Simulation summary

| compound | space group | case | method | remark | frequency below which phonons contribute 50% of κ_L [THz] | MFP below which phonons contribute 50% of the lattice thermal conductivity [nm] |
|---|---|---|---|---|---|---|
| wurtzite AlN | - | substitutional P impurity at the Al site (P(Al)), charge state +2, free-carrier scattering neglected, defect concentration 1 × 10²⁰ cm⁻³, T = 300 K, RTA | PBEsol (partly with r2SCAN force constants) + T-matrix and Boltzmann transport | the same calculation in r2SCAN missed its lab check on dopants that give free carriers; the defect's scattering is probably a little low | 4.2 | 390 |
| zinc blende GaAs | - | substitutional Sn impurity at the Ga site (Sn(Ga)), charge state +1, free-carrier scattering neglected, defect concentration 1 × 10²⁰ cm⁻³, T = 300 K, RTA | r2SCAN + T-matrix and Boltzmann transport | this method missed its lab check on dopants that give free carriers; the defect's scattering is probably a little low | 1.7 | 180 |
| beta-Si3N4 | P6_3/m, no. 176 | substitutional Au impurity at the Si site (Au(Si)), charge state -3, off-center Au, free-carrier scattering neglected, defect concentration 1×10²⁰ cm⁻³, 300 K, RTA | r2SCAN + T-matrix and Boltzmann transport | this method missed its lab check on dopants that give free carriers; the defect's scattering is probably a little low; this method makes the pure crystal's conductivity far too high | 5.2 | 25 |
| diamond-cubic Ge | - | H at an interstitial site (H(i)), charge state +1, free-carrier scattering neglected, defect concentration 1 × 10²⁰ cm⁻³, T = 300 K, RTA | PBEsol (partly with r2SCAN force constants) + T-matrix and Boltzmann transport | the same calculation in r2SCAN missed its lab check on dopants that give free carriers; the host's gap nearly or wholly closes in this functional; rough, as an atom is too loosely held to be harmonic | 1.1 | 650 |
| 3C-SiC | F-43m, no. 216 | substitutional Na impurity at the C site (Na(C)), charge state +3, off-center Na, free-carrier scattering neglected, defect concentration 1×10²⁰ cm⁻³, 300 K, RTA | r2SCAN + T-matrix and Boltzmann transport | this method missed its lab check on dopants that give free carriers; the defect's scattering is probably a little low; rough, as an atom is too loosely held to be harmonic | 5.7 | 120 |
| monoclinic HfO2 | P21/c | La on Hf's site, charge -1, no free-carrier scattering, 1e20 defects/cm³, 300 K, relaxation-time approximation | r2SCAN + T-matrix and Boltzmann transport | this method missed its lab check on dopants that give free carriers; the defect's scattering is probably a little low; the host's anharmonic force constants fit less well than usual | 2.2 | 37 |
| zinc blende BP | - | substitutional Cl impurity at the P site (Cl(P)), charge state +2, free-carrier scattering neglected, defect concentration 1 × 10²⁰ cm⁻³, T = 300 K, RTA | PBEsol (partly with r2SCAN force constants) + T-matrix and Boltzmann transport | the same calculation in r2SCAN missed its lab check on dopants that give free carriers; from a small supercell, whose images affect the defect strongly | 3.0 | 710 |
| wurtzite ZnO | P63mc | Cd on Zn's site, neutral, 1e20 defects/cm³, 300 K, relaxation-time approximation | r2SCAN + T-matrix and Boltzmann transport | this method missed its lab check | 2.3 | 74 |
| C | Fd-3m | Er on C's site, charge -1, no free-carrier scattering, 1e20 defects/cm³, 300 K, relaxation-time approximation | r2SCAN + T-matrix and Boltzmann transport | this method missed its lab check on dopants that give free carriers | 13 | 100 |
| sapphire (Al2O3) | - | substitutional Rh impurity at the Al site (Rh(Al)), uncharged defects at 1E20/cm3, 300 K, relaxation-time approx. | PBEsol (partly with r2SCAN force constants) + T-matrix and Boltzmann transport | the same calculation in r2SCAN missed its lab check | 4.2 | 44 |
| Si-I | - | Al at an interstitial site (Al(i)), charge state +1, free-carrier scattering neglected, defect concentration 1 × 10²⁰ cm⁻³, T = 300 K, RTA | HSE06 (partly with r2SCAN force constants) + T-matrix and Boltzmann transport | the same calculation in r2SCAN missed its lab check on dopants that give free carriers; from a small supercell, whose images affect the defect strongly | 1.7 | 1600 |
| zinc blende InP | - | B at an interstitial site (B(i)), charge state +1, free-carrier scattering neglected, defect concentration 1 × 10²⁰ cm⁻³, T = 300 K, RTA | PBEsol (partly with r2SCAN force constants) + T-matrix and Boltzmann transport | the same calculation in r2SCAN missed its lab check on dopants that give free carriers; the defect's scattering is probably a little low | 0.86 | 400 |